DFT results

## Pd5 Sc1 Te1 in P4/mmm
r2SCAN+rVV10 results
density of states within about 0.4 eV of the Fermi energy: 0.357 states/eV per atom

## WC-type niobium nitride, Ru$_\text{Nb}$ center, 1 in 18
SOGGA results
density of states within about 0.4 eV of the Fermi energy: 0.181 states/eV per atom

## rutile-type ruthenium dioxide, N$_\text{O}$ center, 12.5% N
DFT-PBEsol results
density of states within about 0.4 eV of the Fermi energy: 0.674 states/eV per atom

## Co7 Ge3 Si1 in P3m1, Cu$_\text{Co}$ center (next to 6 Co, 2 Ge and 3 Si), 1 in 21
DFT-PBEsol results
density of states within about 0.4 eV of the Fermi energy: 1.082 states/eV per atom
DOS spin polarization near E$_F$: -25.17 %
maximum local spin moment: 0.996 μB

## FePt2Ga in I4/mmm, neutral Ga-on-Fe antisite, 32-atom cell
DFT-PBEsol results
density of states within about 0.4 eV of the Fermi energy: 0.741 states/eV per atom
DOS spin polarization near E$_F$: -67.09 %
total magnetization of the cell: 22.78 μB
maximum local spin moment: 2.942 μB

## N1 Zr2 in P$\bar{3}$m1, C$_\text{i}^{0}$ center, 27-atom cell
DFT-PBEsol results
density of states within about 0.4 eV of the Fermi energy: 0.645 states/eV per atom

## Mo3 Nb1 S4 Se4 in Pmm2, I$_\text{S}$ center (next to 3 Mo), 1 in 16
r2SCAN+D3(BJ) results
density of states within about 0.4 eV of the Fermi energy: 0.253 states/eV per atom

## In2 Sb1 Ti5 in I4/mmm, Sb$_\text{In}^{0}$ center, 32-atom cell
DFT-r2SCAN results
density of states within about 0.4 eV of the Fermi energy: 0.749 states/eV per atom

## C2 Ta2 Ti1 in C2/c, N$_\text{C}$ center, 1 in 12
DFT-r2SCAN results
density of states within about 0.4 eV of the Fermi energy: 0.474 states/eV per atom

## dicalcium nitride in R$\bar{3}$m, P$_\text{N}$ center, 1 in 16
HSE12 results
density of states within about 0.4 eV of the Fermi energy: 0.211 states/eV per atom

## Mo2 Ta1 W5 in Pbam, V$_\text{Ta}^{0}$ center, 32-atom cell
DFT-HSE06 results
density of states within about 0.4 eV of the Fermi energy: 0.449 states/eV per atom

## La1 P1 Pd1 in P6$_3$/mmc
HSEsol+SOC results
remark: doubtful
density of states within about 0.4 eV of the Fermi energy: 0.210 states/eV per atom

## Ca2Cu3Ge in P63/mmc, Sn substituting for Ge, 1 in 6
HISS results
density of states within about 0.4 eV of the Fermi energy: 0.329 states/eV per atom

## Ta5W4Pd in P4/mmm, neutral Ta vacancy (next to 4 Pd, 6 Ta and 4 W), 40-atom cell
r2SCAN+SOC results
density of states within about 0.4 eV of the Fermi energy: 0.674 states/eV per atom

## La4 Ni1 Pt3 in Pmm2
DFT-r2SCAN results
density of states within about 0.4 eV of the Fermi energy: 0.733 states/eV per atom

## Al1 Cu1 Pt1 Rh1 in F$\bar{4}$3m
DFT-r2SCAN results
density of states within about 0.4 eV of the Fermi energy: 0.388 states/eV per atom